{"compound": "TS of water-induced Mo–O bond cleavage in MoO2(OH)–OMoO2OH, a MoO3 cluster model, in aqueous solution", "system": "1 further explicit water, in pure water, hydrolysis; at this point: Mo-O breaks and 2 H transfers", "method": "B3LYP-D4/C-PCM", "Mo-O distance (bond to the leaving group) [Å]": 2.516, "magnitude of the imaginary frequency [cm-1]": 690}
{"compound": "interstitial H in amorphous Ga-Sn-Zn-O with an Ga:Sn:Zn atomic ratio of 1:2:4", "system": "n = 12 electron-trap sites, EF = E_CBM", "method": "HSE06", "remark": "a learned potential made the glass; not checked against measurements", "share of sites whose stable charge is +1 [%]": 92, "share of sites whose stable charge is -1 [%]": 8}
{"compound": "amorphous gallium-zinc oxide (1:1 Ga:Zn)", "system": "10 O atoms (those within 4 Å of the defect) at an O vacancy (charge +2; the missing O was bonded to 2 Ga and 1 Zn; nearest metals Zn at 1.5 Å, Ga at 2.1 Å, Ga at 2.9 Å, Zn at 3.1 Å and Ga at 3.3 Å)", "method": "r²SCAN", "remark": "not checked against measurements; a learned potential made the glass; includes a lasting rearrangement of the glass; without the cell's charged background, about 0.2 eV higher per unit of positive charge", "mean initial-state O 1s binding-energy shift (relative to the same atoms without the defect) [eV]": 0.19}
{"compound": "quartz-type germanium dioxide", "system": "Fe interstitial", "method": "HSE06", "remark": "a lower state may be missing; a further charge may be stable; this method missed its lab check", "highest stable charge [e]": 3, "lowest stable charge [e]": 0.00}
{"compound": "O vacancy near the interface of orthorhombic HfO2(100) on amorphous Al2O3", "system": "layer: amorphous Al2O3, distance from interface 2: 0.1 Å, bonded atoms: 2 Al + 2 Hf", "method": "r²SCAN", "remark": "one site in one model; a metastable level in HSE06; the same calculation in HSE06 missed its lab check", "transition level above valence band of orthorhombic HfO2 (+1/0) [eV]": 3.39}
{"compound": "gallium nitride", "system": "Ga-site Pd, charge -1, spin 1, about Cs symmetry, nucleus: N with 3 Ga at 1.90 to 1.91 Å and 1 Pd at 2.14 Å, 2.14 Å from the atom with the most spin", "method": "r2SCAN on HSE06 geometries", "remark": "in a test radical the isotropic part was over 25% off the all-electron value", "isotropic ¹⁴N hyperfine coupling a [MHz]": 19.1, "axial ¹⁴N hyperfine coupling b (A∥ = a + 2b) [MHz]": 5.42}
{"compound": "amorphous gallium-zinc oxide (5:1 Ga:Zn)", "system": "Ga atom (with a share of the trapped electrons; neighbours O at 1.90, 1.91 and 1.97 Å; nearest metal Zn at 2.46 Å; 2.39 Å from the defect) at interstitial H (charge -1; as a hydroxyl; nearest metals Ga at 2.4 Å, Ga at 2.5 Å, Zn at 2.8 Å, Ga at 2.9 Å and Ga at 3.0 Å)", "method": "HSE06 on r2SCAN geometries", "remark": "such values missed their lab check; a learned potential made the glass; metals trap two of the electrons; includes a lasting rearrangement of the glass", "quadrupole coupling C_Q of ⁷¹Ga [MHz]": -31.8, "field-gradient asymmetry η": 0.32}
{"compound": "hydroxylated α-cristobalite SiO2(101) (single silanols, 4.9 OH/nm²)", "system": "band of the bend of OH bonded to Al (mixed with the motion of the slab's own bonds; the lower in wavenumber of 2 such; one mode per cell) at the reacting site before the step Al-O-H* + HfCl4 → Al-O-HfCl3* + HCl (earlier: AlMe3 monomer binds at O-H and loses Me as CH4, then H2O replaces the grafted group's Me with OH, releasing CH4 (twice)), simulation cell of 1.6 nm²", "method": "PBEsol", "remark": "not checked against measurements; less sure, as it couples to atoms that were held", "infrared intensity (per cell, field normal to the surface) [km/mol]": 0.1}
{"compound": "Sn-O bond breaking by H2O2(aq), without O-O scission, in SnO2 modeled as a SnF3-OSn(OH)3 cluster", "system": "3 additional explicit water molecules, 1 M etchant, pathway in which the metal first binds the incoming group", "method": "LC-ωPBE-D3(BJ)/SMD//B3LYP-D4", "remark": "this method missed its lab check; the metal has fewer neighbors than in many solids, so may react far more easily than its film; the metal may hold too few waters; ωB97M-V's barriers on metals are below measured ones; forms with a further bridge, which can be much lower, were left out", "Gibbs energy barrier at 25 °C (largest rise from the reactants or any minimum reached first, even off the path) [kJ/mol]": 61.9, "log10 of the Eyring rate per bond in s⁻¹ (25 °C, 1 mol/L of etchant)": 1.9}
{"compound": "bare (010) surface of NiSi (space group Pnma, b < a and b < c)", "system": "N atom (bonded to 2 C and Hf; one of 2 alike) of intact adsorbed Hf(NMe2)4, coverage 0.44 × 10¹⁴ cm⁻²", "method": "r2SCAN+rVV10", "remark": "the thin slab distorts; the surface is metastable, as it has a lower form; partly dissociated, with a bond stretched by over 18%", "shortest bond length N-C [Å]": 1.45, "longest bond length N-C [Å]": 1.46, "bond length N-Hf [Å]": 2.05, "height above the adsorbate-free surface's top heavy atom [Å]": 3.4}
{"compound": "single gallium adatom on a bare InAs(110) surface", "method": "transition-state theory on r2SCAN+rVV10", "remark": "this method missed its lab check on barriers", "rate per path of hopping in the second easiest direction (25 °C) [s⁻¹]": 22000, "rate per path of hopping in the second easiest direction (100 °C) [s⁻¹]": 840000, "rate per path of hopping in the second easiest direction (250 °C) [s⁻¹]": 5.5e+07, "rate per path of hopping in the second easiest direction (400 °C) [s⁻¹]": 5.5e+08}
{"compound": "niobium", "space_group": "Im-3m", "system": "free-standing 1.82 nm thick (111) film, conduction along [10-1] at 300 K, 19 atomic planes thick", "method": "PBEsol on rescaled r2SCAN geometries", "remark": "not checked against measurements; functionals differ widely on its moments", "ballistic conductance per width (Fermi level shifted by -0.2 eV) [G₀/nm]": 20.4, "ballistic conductance per width (Fermi level shifted by -0.1 eV) [G₀/nm]": 17.5, "ballistic conductance per width (Fermi level shifted by +0.1 eV) [G₀/nm]": 14.4, "ballistic conductance per width (Fermi level shifted by +0.2 eV) [G₀/nm]": 13.1}
{"compound": "monoclinic hafnium oxide", "space_group": "P21/c", "system": "complex of O-site N and Hf-site Sr, lowest-energy configuration for each charge state", "method": "HSE06", "remark": "not checked against measurements", "transition level above valence band (+3/+2) [eV]": 1.05, "pressure coefficient of the transition level's height above the valence band (+3/+2) [meV/GPa]": -9, "pressure coefficient of the transition level's depth below the conduction band (+3/+2) [meV/GPa]": 10}
{"compound": "CuAu-I ordered As2GaIn", "system": "Ga-site Cd, alternating In and Ga (001) planes (real alloy largely random), charge state -1", "method": "r²SCAN", "Bader charge of As (mean over 4 atoms 2.6 Å from the defect's centre) [e]": -0.71, "Bader charge of In (mean over 8 atoms 4.2 Å from the defect's centre) [e]": 0.70, "Bader charge of Ga (mean over 4 atoms 4.2 Å from the defect's centre) [e]": 0.68}
{"compound": "wurtzite-structured ZnO(0001) thin film with titanium (0001) top and bottom electrodes shorted together", "system": "t = 8 cation planes, hcp Ti with in-plane lattice set to the film's, uniformly polarized", "method": "RPBE on r2SCAN+rVV10 geometries", "remark": "the same calculation in r2SCAN+rVV10 missed its lab check; an electrode reconstructed; an interface reacted; carriers spilled into the film in r2SCAN+rVV10, so barriers and fields reflect a pinned band edge, not the interface; includes any change in the interface's bonding", "change in the electron barrier on polarization switching (pointing away from the electrode minus toward it) [eV]": -0.57}
{"compound": "gaseous CuBr", "system": "name: copper monobromide", "method": "binary-encounter-Bethe (BEB) theory on G0W0 levels//ωB97X-D3(BJ)", "remark": "not checked against measurements", "peak total electron-impact ionization cross section [Å²]": 7.63, "electron energy at the peak of the ionization cross section [eV]": 92}
{"compound": "splitting of surface-bound Si3H8 into adsorbed SiH3SiH2SiH2 and one hydrogen adatom on the silicon-terminated (112) face of tetragonal WSi2 precovered with 6.4 bromine atoms per square nanometer", "system": "A = 1.24 nm²", "method": "harmonic transition-state theory on r2SCAN+rVV10//rev-vdW-DF2", "remark": "the same calculation in rev-vdW-DF2 missed its lab check on clean surfaces' barriers; the layer has a lower arrangement that the search missed; the surface itself rearranges; the layer rearranges into a higher form than its reference, and a lower one may exist; the saddle is mainly another motion than the bond's breaking", "log10 of the reaction probability per collision from the gas (300 °C, if the layer doesn't block it)": -10.7}
{"compound": "Co", "space_group": "P63/mmc", "system": "step along [0001] on the (10-10) surface, unreconstructed, terrace ending in a close pair of planes, one layer high, from the vicinal (6-1-50) surface with terraces 13.5 Å wide, lowest-energy edge termination in PBEsol, whose least coordinated atom is Co with 7 neighbours", "method": "RPBE on rescaled PBEsol geometries", "remark": "the same calculation in r2SCAN+rVV10 missed its lab check", "step formation energy per period [meV]": 486, "step formation energy per length [meV/Å]": 119.4}
{"compound": "regular Hf-O bond in the near-interface region of HfSiO4 on the (001) surface of Si", "system": "1.4 Å into the amorphous HfSiO4 from interface 1, the upper (001) face of Si against HfSiO4, total charge 0, reaction: Hf-O + H2 → Hf-H + H-O", "method": "HSE06", "remark": "one path at one site in one model; not checked against measurements", "energy of the initial state relative to the neutral site alone and H2 in the gas [eV]": 0.27, "energy of the transition state relative to the neutral site alone and H2 in the gas [eV]": 2.74, "energy of the final state relative to the neutral site alone and H2 in the gas [eV]": 2.52}
{"compound": "parallel-stacked bilayer CdCl2 (AbC AbC)", "system": "stacking sequence read from the bottom up, capital letters denote anions", "method": "rev-vdW-DF2", "remark": "not checked against measurements", "theoretical band gap [eV]": 3.63}
{"compound": "polar orthorhombic (Pca21) HfO2 with Al on 6.25% of the cation sites and Nb on 6.25% of the cation sites", "system": "(001) film at 0% biaxial strain, one quasi-random Hf28Al2Nb2O64 cell, uniform polarization reversal with the polar and spacer layers swapping roles", "method": "r2SCAN+rVV10", "volume per cation site (at the transition state) [Å³]": 33.07, "theoretical band gap (at the transition state) [eV]": 3.59}
{"compound": "corundum (alumina)", "system": "Al-site Hf, -1 charge state, 1 × 10²⁰ defects per cm³, excluding scattering by free carriers, isotropic average", "method": "HSE06 (partly with r2SCAN force constants) + T-matrix and Boltzmann transport", "remark": "the same calculation in r2SCAN missed its lab check on dopants that give free carriers; the defect's scattering is probably a little low; may not be converged in the phonon mesh", "lattice thermal conductivity at 200 K [W/(m K)]": 32.6, "lattice thermal conductivity at 400 K [W/(m K)]": 17.7, "lattice thermal conductivity at 600 K [W/(m K)]": 12.7}
{"compound": "beta-Ga2O3", "space_group": "C2/m", "system": "S on O's site next to a vacancy of Ga, on the Ga site with 4 O neighbours at a mean 1.84 Å and the O site with 3 Ga neighbours at a mean 1.87 Å, net spin 0 μB at charge +1 and 1 μB at charge 0", "method": "HSE06", "remark": "one charge is never the lowest (negative U); the same atoms are lower as another defect; it has rearranged away from the named sites; the host also self-traps holes; from an extrapolated curve; such barriers missed their lab check, and real ones can be far lower", "Marcus capture barrier (hole capture at charge 0) [eV]": 0.12}
{"compound": "bixbyite indium oxide", "system": "In-site Os, charge +3, spin 1, on the In site with 6 O at a mean 2.19 Å, about C2 symmetry, nucleus: Os with 6 O at 1.85 to 2.08 Å, part of the defect and with the most spin", "method": "HSE06", "remark": "transition-metal guests' couplings missed their lab check; much of the isotropic part may be the PAW potential's error; the PAW potential made test molecules' isotropic parts too large; the orbital term is left out, and may be large; the isotropic part lacks core polarization; in a test radical the isotropic part was over 25% off the all-electron value", "isotropic ¹⁸⁹Os hyperfine coupling a [MHz]": -294}
{"compound": "rhombohedral lanthanum aluminate", "space_group": "R-3c", "system": "complex of Al-site Si and a La vacancy, lowest-energy configuration for each charge state", "method": "HSE06", "remark": "rough, as the host's stress is far from linear; not checked against measurements", "change in formation energy at a hydrostatic volume change of -1.5% (charge -2, Fermi level at the valence band top) [meV]": -132, "change in formation energy at a hydrostatic volume change of +1.5% (charge -2, Fermi level at the valence band top) [meV]": 123, "change in formation energy at +2% biaxial strain in the (001) plane (charge -2, Fermi level at the valence band top) [meV]": 189, "change in formation energy at -1% strain under uniaxial stress along [100] in the most favourable orientation (charge -2, Fermi level at the valence band top) [meV]": -202, "change in formation energy at +1% strain under uniaxial stress along [100] in the most favourable orientation (charge -2, Fermi level at the valence band top) [meV]": -22}
{"compound": "La2O3(0001) (hexagonal, hydroxylated, 10.0 OH/nm²)", "system": "B atom (in B2H6; bonded to 4 H) of reacted B2H6 (rearranged), coverage 0.83 × 10¹⁴ cm⁻²", "method": "PBEsol ΔSCF on r2SCAN+rVV10 geometries", "remark": "not checked against measurements; one of several forms of this termination; the surface is metastable, as it has a lower form; other products may be lower; a little less sure, as it converged slowly", "core-level B 1s binding-energy shift (relative to B bonded to 4 H and B in gaseous B2H6) [eV]": -4.75}
{"compound": "oxidative addition reaction Mo(CH2CHCHCH2)2 + NH3 → MoH(CH2CHCHCH2)2(NH2) in the gas phase", "method": "PW6B95-D3(BJ)//ωB97X-D3(BJ)", "remark": "the same calculation in ωB97M-V missed its lab check on activation energies", "activation enthalpy at 298 K (from separated reactants, triplet path) [kJ/mol]": 72.2}
{"compound": "a Ge vacancy near the interface of GeO2 on Ge(001)", "system": "2.1 Å into the Ge from interface 1, at a site bonded to 4 Ge", "method": "HSE06", "remark": "one site in one model; its rebonding leaves an atom further out short of a bond", "net spin moment (charge state -4) [μB]": 0.00, "shortest distance across the vacancy, Ge-Ge (charge state -4) [Å]": 2.97}
{"compound": "t-phase Hf0.5Zr0.5O2 (P42/nmc) doped with 6.25% La (cation-site basis) and 3.12% Cl (anion-site basis)", "system": "stress-free, Hf15Zr15La2O62Cl2 SQS supercell, one configuration", "method": "r2SCAN+rVV10", "remark": "not checked against measurements; the tetragonal cell is distorted, and is tetragonal only on average", "Hill bulk modulus [GPa]": 194, "Hill shear modulus [GPa]": 67}
{"compound": "low-density non-crystalline InGaZnO4 (mass density 4.75 g/cm³)", "system": "In atom (neighbours O at 2.10, 2.10, 2.22, 2.23, 2.23 and 2.24 Å; nearest metal Ga at 3.02 Å; 5.2 Å from the defect) at an O vacancy holding one H (charge 0; as H on metal; the missing O was bonded to 1 In, 1 Ga and 1 Zn; nearest metals In at 2.1 Å, Zn at 2.1 Å, Ga at 3.0 Å, Ga at 3.5 Å and Zn at 3.7 Å)", "method": "r²SCAN", "remark": "a learned potential made the glass; this form is never the stable one in HSE06", "net s spin on the atom (in its PAW sphere) [electrons]": 0.002, "net p spin on the atom (in its PAW sphere) [electrons]": 0.002, "net d spin on the atom (in its PAW sphere) [electrons]": 0.001}
{"compound": "interstitial H close to the interface of a nitrided SiO2 layer on 4H-SiC(11-20)", "system": "site in a-SiO2 at 1.4 Å from interface no. 1, bound to 1 N in the +1 state and to 1 Si in the -1 state", "method": "r²SCAN", "remark": "one site in one model; a metastable level in HSE06; the H stays a proton, with its electrons on the stack's own atoms; the same calculation in HSE06 missed its lab check", "transition level above valence band of 4H-SiC (0/-1) [eV]": 1.35}
{"compound": "(V_O + N) complex near the interface of an amorphous Al2O3 layer on ZnO(11-20)", "system": "in the ZnO, 0.5 Å away from interface 1", "method": "HSE06", "remark": "one site in one model", "net spin moment (charge state +1) [μB]": 0.00, "length of the N atom's shortest bond, to O (charge state +1) [Å]": 1.582, "intrinsic atomic orbital (IAO) charge of the N atom (charge state +1) [e]": -0.97}